Calculated properties

According to ωB97M-V/SMD//B3LYP-D4, the first reaction intermediate formed when the HF2⁻ ion cleaves the Ti-O bond of Ti(OH)3-OTi(OH)3 (a model cluster for TiO2) in aqueous solution (4 further explicit waters, etchant at 1 mol/L, a path on which the metal first binds the new group; at this point: with the bond whole and a new group other than water on the metal) has a Ti-O Wiberg bond order (bond to the leaving group) of 0.74, an IAO-derived charge of the titanium center of 1.50 e, an IAO atomic charge on the departing O atom of -0.74 e and a new-bond Ti–F Wiberg index of 0.64.